Computed values

Sr2GeO4 (P2_1/c) | r2SCAN | rms vibrational amplitude of strontium along a single axis at T = 0 K 0.041 Å | rms vibrational amplitude of germanium along a single axis at T = 0 K 0.036 Å | rms vibrational amplitude of oxygen along a single axis at T = 0 K 0.062 Å
CaPdTeO6 (P-31c) | r2SCAN | rms vibrational amplitude of calcium along a single axis at T = 0 K 0.048 Å | rms vibrational amplitude of palladium along a single axis at T = 0 K 0.030 Å | rms vibrational amplitude of tellurium along a single axis at T = 0 K 0.029 Å | rms vibrational amplitude of oxygen along a single axis at T = 0 K 0.054 Å
Heusler Ni2ZrIn | r2SCAN | rms vibrational amplitude of nickel along a single axis at T = 0 K 0.050 Å | rms vibrational amplitude of zirconium along a single axis at T = 0 K 0.036 Å | rms vibrational amplitude of indium along a single axis at T = 0 K 0.035 Å
TlNbOBr4 (C2) | r²SCAN+rVV10 | rms vibrational amplitude of thallium along a single axis at T = 0 K 0.049 Å | rms vibrational amplitude of niobium along a single axis at T = 0 K 0.039 Å | rms vibrational amplitude of oxygen along a single axis at T = 0 K 0.063 Å | rms vibrational amplitude of bromine along a single axis at T = 0 K 0.051 Å
γ''-NbNi3 (I4/mmm) | r2SCAN | rms vibrational amplitude of niobium along a single axis at T = 0 K 0.033 Å | rms vibrational amplitude of nickel along a single axis at T = 0 K 0.040 Å
GaTaO4 (C2/m) | r2SCAN | rms vibrational amplitude of gallium along a single axis at T = 0 K 0.036 Å | rms vibrational amplitude of tantalum along a single axis at T = 0 K 0.026 Å | rms vibrational amplitude of oxygen along a single axis at T = 0 K 0.055 Å
Er3GaS6 (Cmc21) | r2SCAN | rms vibrational amplitude of erbium along a single axis at T = 0 K 0.034 Å | rms vibrational amplitude of gallium along a single axis at T = 0 K 0.042 Å | rms vibrational amplitude of sulfur along a single axis at T = 0 K 0.050 Å
Ga2SnTe (I-42d) | r²SCAN+rVV10 | rms vibrational amplitude of gallium along a single axis at T = 0 K 0.048 Å | rms vibrational amplitude of tin along a single axis at T = 0 K 0.041 Å | rms vibrational amplitude of tellurium along a single axis at T = 0 K 0.040 Å
FeZr6Cl14 (Cmce) | r²SCAN+rVV10 | rms vibrational amplitude of iron along a single axis at T = 0 K 0.036 Å | rms vibrational amplitude of zirconium along a single axis at T = 0 K 0.039 Å | rms vibrational amplitude of chlorine along a single axis at T = 0 K 0.059 Å
Sr8N4S (F-43m) | r²SCAN+rVV10 | rms vibrational amplitude of strontium along a single axis at T = 0 K 0.045 Å | rms vibrational amplitude of nitrogen along a single axis at T = 0 K 0.068 Å | rms vibrational amplitude of sulfur along a single axis at T = 0 K 0.061 Å
Zr2TiO6 (P4_2/mnm) | r2SCAN | rms vibrational amplitude of zirconium along a single axis at T = 0 K 0.036 Å | rms vibrational amplitude of titanium along a single axis at T = 0 K 0.043 Å | rms vibrational amplitude of oxygen along a single axis at T = 0 K 0.056 Å
ScGa2AlO6 (C2/c) | r2SCAN | rms vibrational amplitude of scandium along a single axis at T = 0 K 0.041 Å | rms vibrational amplitude of gallium along a single axis at T = 0 K 0.036 Å | rms vibrational amplitude of aluminum along a single axis at T = 0 K 0.044 Å | rms vibrational amplitude of oxygen along a single axis at T = 0 K 0.052 Å
Sr6MnN5 (P6_3/mcm) | r2SCAN | rms vibrational amplitude of strontium along a single axis at T = 0 K 0.043 Å | rms vibrational amplitude of manganese along a single axis at T = 0 K 0.040 Å | rms vibrational amplitude of nitrogen along a single axis at T = 0 K 0.066 Å
alpha-Nb3Br8 | r²SCAN+rVV10 | rms vibrational amplitude of niobium along a single axis at T = 0 K 0.035 Å | rms vibrational amplitude of bromine along a single axis at T = 0 K 0.044 Å
FeOF (Pnma) | r²SCAN+U | rms vibrational amplitude of iron along a single axis at T = 0 K 0.040 Å | rms vibrational amplitude of oxygen along a single axis at T = 0 K 0.056 Å | rms vibrational amplitude of fluorine along a single axis at T = 0 K 0.059 Å
Ba4SiAs4 (P-43n) | r²SCAN+rVV10 | rms vibrational amplitude of barium along a single axis at T = 0 K 0.042 Å | rms vibrational amplitude of silicon along a single axis at T = 0 K 0.050 Å | rms vibrational amplitude of arsenic along a single axis at T = 0 K 0.046 Å
Mg6MnS8 (Fm-3m) | r2SCAN | rms vibrational amplitude of magnesium along a single axis at T = 0 K 0.058 Å | rms vibrational amplitude of manganese along a single axis at T = 0 K 0.042 Å | rms vibrational amplitude of sulfur along a single axis at T = 0 K 0.050 Å
stannite CuZn2InSe4 | r2SCAN | rms vibrational amplitude of copper along a single axis at T = 0 K 0.054 Å | rms vibrational amplitude of zinc along a single axis at T = 0 K 0.049 Å | rms vibrational amplitude of indium along a single axis at T = 0 K 0.041 Å | rms vibrational amplitude of selenium along a single axis at T = 0 K 0.042 Å
NiMnCr2O6 (R3) | r²SCAN+U | rms vibrational amplitude of nickel along a single axis at T = 0 K 0.038 Å | rms vibrational amplitude of manganese along a single axis at T = 0 K 0.033 Å | rms vibrational amplitude of chromium along a single axis at T = 0 K 0.035 Å | rms vibrational amplitude of oxygen along a single axis at T = 0 K 0.049 Å
urusovite (CuAlO(AsO4)) | r2SCAN | rms vibrational amplitude of copper along a single axis at T = 0 K 0.042 Å | rms vibrational amplitude of aluminum along a single axis at T = 0 K 0.044 Å | rms vibrational amplitude of arsenic along a single axis at T = 0 K 0.036 Å | rms vibrational amplitude of oxygen along a single axis at T = 0 K 0.058 Å
CsAsOF4 (P2_1/c) | r2SCAN | rms vibrational amplitude of cesium along a single axis at T = 0 K 0.050 Å | rms vibrational amplitude of arsenic along a single axis at T = 0 K 0.043 Å | rms vibrational amplitude of oxygen along a single axis at T = 0 K 0.061 Å | rms vibrational amplitude of fluorine along a single axis at T = 0 K 0.072 Å
Sr2LaSbO6 (R-3) | r2SCAN | rms vibrational amplitude of strontium along a single axis at T = 0 K 0.044 Å | rms vibrational amplitude of lanthanum along a single axis at T = 0 K 0.032 Å | rms vibrational amplitude of antimony along a single axis at T = 0 K 0.029 Å | rms vibrational amplitude of oxygen along a single axis at T = 0 K 0.064 Å
Ba3Sc2O5Te (P4/mmm) | r2SCAN | rms vibrational amplitude of barium along a single axis at T = 0 K 0.038 Å | rms vibrational amplitude of scandium along a single axis at T = 0 K 0.040 Å | rms vibrational amplitude of oxygen along a single axis at T = 0 K 0.062 Å | rms vibrational amplitude of tellurium along a single axis at T = 0 K 0.040 Å
Mg2In (P-62m) | r2SCAN | rms vibrational amplitude of magnesium along a single axis at T = 0 K 0.066 Å | rms vibrational amplitude of indium along a single axis at T = 0 K 0.045 Å